Within r2SCAN ΔSCF on r2SCAN+rVV10 geometries, a surface Zr atom (bonded to 6 O, and to O of the adsorbate; 1.5 Å below the adsorbate-free surface's top heavy atom) beside intact adsorbed acetic acid on hydroxylated monoclinic ZrO2(-111) surface (4.5 bridging OH/nm²) (coverage 0.75 per nm²) (remark: its lab check passed, but had no case like this; its calibration, in a metal, may not carry over; at best metastable, as a reacted form is lower; a bond of the surface opens; less sure for a transition metal in a compound) is found to have a Zr 3d5/2 BE (vs. E_vac of the adsorbate-free surface, one-point calibration to experiment) of 186.21 eV.
Within HSE06 ΔSCF on r2SCAN+rVV10 geometries, a Zr atom (in a molecule with no bond to the surface; bonded to 3 N and 5 C) of intact adsorbed ZrCp(NMe2)3 on a-SiO2 (4.1 OH/nm²) (coverage 0.69 per nm²) (remark: its lab check passed, but had no case like this; one small patch, and a learned potential made the glass; the surface is metastable, as it has a lower form; its calibration, in a metal, may not carry over; at best metastable, as a reacted form is lower; less sure for a transition metal in a compound) is found to have a Zr 3d5/2 BE (vs. E_vac of the adsorbate-free surface, one-point calibration to experiment) of 186.27 eV.